DFT results

Cl/Si(100)-(2×1) with Cl-Si-Si-Cl dimers, etch step Cl2(g) → Cl (on the site's neighbour Si and the site's own Sn) + Cl (on the site's own Sn), with the surface's Si-Sn (the named bond) parted (the first reaction of Cl2 near the Sn-Si back bond of (*Si)2SnCl2; once the site has reacted with 1 Cl2; Sn in place of the reacting Si atom), supercell cross-section 1.18 nm² | HSE06-D3(BJ)//r²SCAN+rVV10 (remark: includes the strain of a crowded layer; its k-points omit Γ, so the gap may be too wide) | calculated E<sub>g</sub> of the thin slab before reaction, surface states included: 1.77 eV | HOMO level of the slab before the etch step (E<sub>vac</sub> = 0): -6.50 eV | lowest unoccupied orbital energy of the initial slab on the absolute vacuum scale: -4.73 eV | calculated thin-slab band gap including surface states at the transition state: 1.30 eV | calculated electronic band gap of the product-adsorbed thin slab, with surface states included: 2.07 eV
(101) surface of α-cristobalite SiO<sub>2</sub> with 4.9 Q³ silanols per nm², reaction Zn-O-H* + ZnEt2 → Zn-O-ZnEt* + C2H6 (next cycle's ligand exchange; following O-H* + ZnMe2 → O-ZnMe* + CH4 and then O-ZnMe* + H2O → O-Zn(OH)* + CH4; the grafted Zn is bonded to one O and one OH of the surface), slab area 1.63 nm² per cell | HSE06-D3(BJ)//r²SCAN+rVV10 (remark: the reference surface relaxed to a lower form) | calculated thin-slab E<sub>g</sub> including surface states prior to reaction: 6.88 eV | E<sub>HOMO</sub> (slab, vs. vacuum, before reaction): -8.47 eV | position of the initial slab's lowest empty electronic state relative to E<sub>vac</sub>: -1.59 eV | calculated band gap of the thin slab at the transition state (surface states included): 4.86 eV | calculated electronic gap of the thin slab model with its surface states following the reaction and release of any volatile product: 5.68 eV | energy of the slab's highest occupied state with respect to vacuum after reaction and desorption of any gaseous byproduct: -7.21 eV
clean α-Al<sub>2</sub>O<sub>3</sub>(1-102) surface, etch step CHF3(g) → CHF2 (on 1 Al and 1 O) + F (on 1 Al) (CHF3 breaking its C-F bond), supercell cross-section 1.22 nm² | r²SCAN+rVV10 | calculated E<sub>g</sub> of the thin slab before reaction, surface states included: 4.76 eV | calculated thin-slab band gap including surface states at the transition state: 2.80 eV | calculated electronic band gap of the product-adsorbed thin slab, with surface states included: 4.69 eV
β-Si3N4(0001) with 6.0 NH2 and 6.0 NH per nm², etch step (*N)2(*NH)Zr(NH2) + HF(g) + H2O(g) → (*N)2(*NH)ZrF + H2O(g) + NH3(g) (HF replacing NH2, with H2O as the proton's relay; Zr in place of the reacting Si atom; the site also has a dative bond to *NH), 1.50 nm² cell | HSE06-D3(BJ)//r²SCAN+rVV10 (remark: the saddle covers only a later part of the step; the saddle may be that of another motion) | calculated thin-slab band gap including surface states at the transition state: 4.03 eV
Ge(100)-(2×1) saturated with coadsorbed OH and H (one of each per dimer, OH in a same-side arrangement along the row), etch step (*Ge)2(*GeH)Ge(OH) + HCl(g) → (*Ge)2GeCl(OH) + *GeH2 (HCl breaking the Ge-Ge dimer bond), at the Ge coordinated before reaction to one O (1.80 Å) and three Ge (2.44, 2.45, 2.51 Å), the 2.51 Å bond breaking, 1.28 nm² cell | HSE06-D3(BJ)//r²SCAN+rVV10 (remark: its k-points omit Γ, so the gap may be too wide) | calculated E<sub>g</sub> of the thin slab before reaction, surface states included: 1.77 eV | HOMO level of the slab before the etch step (E<sub>vac</sub> = 0): -5.32 eV | lowest unoccupied orbital energy of the initial slab on the absolute vacuum scale: -3.55 eV | calculated thin-slab band gap including surface states at the transition state: 1.72 eV | calculated electronic band gap of the product-adsorbed thin slab, with surface states included: 1.85 eV
Si<sub>0.5</sub>Ge<sub>0.5</sub>(100)-(2×1):F (one F per dimer atom), etch step F2(g) → F (on a further Si and a further Ge) + F (on a further Si), with the surface's Si-Ge parted (the first reaction of F2 near the Si-Ge dimer bond of (*GeF)(*Si)2SiF), near the site: one Ge that starts bonded to F at 1.75, Si at 2.40, Si at 2.47 and Ge at 2.44 Å, 1.22 nm² cell | HSE06-D3(BJ)//r²SCAN+rVV10 (remark: its k-points omit Γ, so the gap may be too wide; one random arrangement of the alloy) | calculated E<sub>g</sub> of the thin slab before reaction, surface states included: 1.82 eV | HOMO level of the slab before the etch step (E<sub>vac</sub> = 0): -7.38 eV | lowest unoccupied orbital energy of the initial slab on the absolute vacuum scale: -5.55 eV | calculated thin-slab band gap including surface states at the transition state: 1.30 eV | calculated electronic band gap of the product-adsorbed thin slab, with surface states included: 1.77 eV